DFT results

According to transition-state theory on HSE06-D3(BJ)//r²SCAN+rVV10, the reaction O-BiCl2* + Sb(SiMe3)3 → O-BiCl(Sb(SiMe3)2)* + SiMe3Cl (ligand swap with a co-reactant; following O-H* + BiCl3 → O-BiCl2* + HCl; the grafted Bi is bonded to one O of the surface) on α-cristobalite SiO₂(101) with 4.9 single Si-OH groups per nm² (1.63 nm² cell) (remark: not checked against measurements) has a log10 of the rate coefficient in s⁻¹ for crossing the barrier out of the adsorbed state at 100 °C of -0.7, a log10 of the rate coefficient in s⁻¹ for crossing the barrier out of the adsorbed state at 200 °C of 2.0, a log10 of the rate coefficient in s⁻¹ for crossing the barrier out of the adsorbed state at 300 °C of 3.8 and a log10 of the rate coefficient in s⁻¹ for crossing the barrier out of the adsorbed state at 400 °C of 5.0.